Calculations on Sc4In2O9 (space group P-3c1) (wavelength: 213, thickness: 1200, diameter: 40, bias: 3, gap: HSE06, bands: semilocal) with HSE06, with r2SCAN's spin-orbit correction yield a theoretical bandgap of the photodiode absorber of 4.99 eV.
With HSE06, with r2SCAN's spin-orbit correction, we obtain for AgBO2 (space group Cc) a theoretical bandgap of the photodiode absorber of 2.76 eV.
Calculations on orthorhombic Ga4As2S3 (space group Cmc2_1, orthorhombic) (wavelength: 266, thickness: 1200, diameter: 40, bias: 3, gap: HSE06, bands: semilocal) with HSE06, with r2SCAN's spin-orbit correction yield a theoretical bandgap of the photodiode absorber of 2.71 eV.
Calculations on rhombohedral Ga3AlO6 (space group R3, rhombohedral) with HSE06, with r2SCAN's spin-orbit correction yield a theoretical bandgap of the photodiode absorber of 5.27 eV.
Calculations on orthorhombic ZnSn2O5 (space group Cmcm, orthorhombic) (wavelength: 355, thickness: 2000, diameter: 80, bias: 5, gap: HSE06, bands: semilocal, electron mobility: 20, permittivity: 40, shift: -0.38) with HSE06, with r2SCAN's spin-orbit correction and a shift set by hand (remark: with an input set by hand) yield a theoretical bandgap of the photodiode absorber of 2.44 eV.
With HSE06, with r2SCAN's spin-orbit correction and a shift set by hand, we obtain for FeOCl-type TiNBr (wavelength: 850, thickness: 1500, diameter: 30, bias: 3, gap: HSE06, bands: hse06, shift: -0.3) (remark: with an input set by hand) a theoretical bandgap of the photodiode absorber of 1.30 eV.
Calculations on tetragonal ZnBeO2 (space group I-42d, tetragonal) (wavelength: 193, thickness: 1200, diameter: 40, bias: 3, gap: HSE06, bands: semilocal) with HSE06, without spin-orbit coupling yield a theoretical bandgap of the photodiode absorber of 4.62 eV.
Calculations on tetragonal Ge31Si (space group P-42m, tetragonal) with HSE06, with r2SCAN's spin-orbit correction yield a theoretical bandgap of the photodiode absorber of 0.68 eV.
Calculations on orthorhombic Al4As2S3 (space group Cmc2_1, orthorhombic) (wavelength: 266, thickness: 1200, diameter: 40, bias: 3, gap: HSE06, bands: semilocal) with HSE06, with r2SCAN's spin-orbit correction yield a theoretical bandgap of the photodiode absorber of 3.54 eV.
Calculations on orthorhombic GaZr2SbO8 (space group Immm, orthorhombic) (wavelength: 193, thickness: 1200, diameter: 40, bias: 3, gap: HSE06, bands: semilocal) with HSE06, with r2SCAN's spin-orbit correction yield a theoretical bandgap of the photodiode absorber of 3.62 eV.
With HSE06, with r2SCAN's spin-orbit correction and a shift set by hand, we obtain for orthorhombic Be2SeS (space group Pmn2_1, orthorhombic) (wavelength: 248, thickness: 2000, diameter: 50, bias: 3, gap: HSE06, bands: semilocal, shift: 0.9) (remark: with an input set by hand) a theoretical bandgap of the photodiode absorber of 4.32 eV.
With HSE06, with r2SCAN's spin-orbit correction, we obtain for monoclinic ZnAs2 (wavelength: 850, thickness: 600, diameter: 5, bias: 1.2, gap: HSE06, bands: hse06) a theoretical bandgap of the photodiode absorber of 0.90 eV.
Calculations on triclinic Al32O47 (space group P1, triclinic) (wavelength: 193, thickness: 2000, diameter: 50, bias: 3, gap: HSE06, bands: semilocal) with HSE06, without spin-orbit coupling yield a theoretical bandgap of the photodiode absorber of 4.87 eV.
Calculations on orthorhombic ZnIrSbSeS (space group Pca2_1, orthorhombic) (wavelength: 430, thickness: 500, diameter: 20, bias: 1.2, gap: HSE06, bands: semilocal) with HSE06, with r2SCAN's spin-orbit correction yield a theoretical bandgap of the photodiode absorber of 2.01 eV.
With HSE06, with r2SCAN's spin-orbit correction, we obtain for HgIBr (space group Cmc21) (wavelength: 355, thickness: 2000, diameter: 50, bias: 3, gap: HSE06, bands: semilocal) a theoretical bandgap of the photodiode absorber of 2.64 eV.
Calculations on orthorhombic SnO (space group P2_12_12_1, orthorhombic) (wavelength: 580, thickness: 500, diameter: 5, bias: 0, gap: HSE06, bands: semilocal) with HSE06, with r2SCAN's spin-orbit correction yield a theoretical bandgap of the photodiode absorber of 1.24 eV.